Simulation summary

Hf4TiN4 (space group I4/m) was studied in r2SCAN, where its bulk modulus equals 225 GPa. Co4In (space group I4/m) was studied in r2SCAN, where its principal EFG component Vzz at the Co site equals -2.04 ×10²¹ V/m², its EFG asymmetry (Co) equals 0.85, its magnitude of CQ(Co) equals 20.7 MHz, its highest ν_NQR(Co) equals 4.09 MHz, its principal EFG component Vzz at the In site equals -0.13 ×10²¹ V/m² and its EFG asymmetry (In) equals 0.00.